First-principles data

| crystal | symmetry | system | functional | remark | result |
|---|---|---|---|---|---|
| ordered W$_{0.5}$Mo$_{0.5}$S$_2$ | - | sheet, +2% uniaxial strain along a shortest lattice vector, other dimensions held | MACE-MPA-0 (machine-learned potential) | - | strain energy 5.345 meV/atom; σ$_{2D}$ (uniaxial, tensile positive) 2.834 N/m |
| zinc-blende indium arsenide | - | +3.6% shear strain between [001] and [110] | DFT-LDA | - | strain energy 4.002 meV/atom; tangential stress 1.327 GPa |
| tetradymite-type Sb$_2$SeTe$_2$ | - | +2.25% biaxial strain in the (0001) plane | MACE-MPA-0+D3(BJ) (machine-learned potential) | - | strain energy 4.787 meV/atom; direction-averaged in-plane stress σ$_{ip}$ (positive for tension) 1.129 GPa |
| alpha-manganese sulfate | - | +2.4% uniaxial strain along [010] | SevenNet-0 (machine-learned potential) | - | strain energy 1.352 meV/atom; longitudinal stress in uniaxial tension (+) or compression (−) 1.533 GPa |
| GaAl$_2$ | P$\bar{3}$m1, trigonal | -1.5% uniaxial strain along [0001] | DFT (PBE) | doubtful | strain energy 1.595 meV/atom; longitudinal stress in uniaxial tension (+) or compression (−) -0.996 GPa |
| MnHg$_2$Te$_3$ | Cm, monoclinic | +4.5% shear strain between [010] and [001] | PET-OMat-S (machine-learned potential) | - | strain energy 2.539 meV/atom; tangential stress 0.508 GPa |
| CdZn$_3$S$_2$Te$_2$ | Cmm2, orthorhombic | -1% biaxial strain in the (010) plane | DFT (PBEsol) | - | strain energy 1.746 meV/atom; direction-averaged in-plane stress σ$_{ip}$ (positive for tension) -1.009 GPa |
| Ca$_4$PBiO | I4mm, tetragonal | +1% biaxial strain in the (100) plane | PET-MAD-S 1.6 (machine-learned potential) | - | strain energy 1.577 meV/atom; direction-averaged in-plane stress σ$_{ip}$ (positive for tension) 1.022 GPa |
| B1 lead sulfide | - | +2.4% shear strain between [001] and [110] | PET-MAD-S 1.6 (machine-learned potential) | - | strain energy 0.746 meV/atom; tangential stress 0.385 GPa |
| RbAgF$_3$ | Pm$\bar{3}$m, cubic | +0.5% uniaxial strain along [111] | SevenNet-0 (machine-learned potential) | - | strain energy 0.034 meV/atom; longitudinal stress in uniaxial tension (+) or compression (−) 0.120 GPa |
| Ge4Se3Te | Pm | -2.4% biaxial strain in the (001) plane | r2SCAN+rVV10 | - | strain energy 9.011 meV/atom; direction-averaged in-plane stress σ$_{ip}$ (positive for tension) -2.461 GPa |
| tungsten diselenide (WSe$_2$) | - | sheet, +2% biaxial strain in its plane | MACE-MPA-0+D3(BJ) (machine-learned potential) | - | strain energy 10.43 meV/atom; average in-plane stress (tensile positive) 2.578 N/m |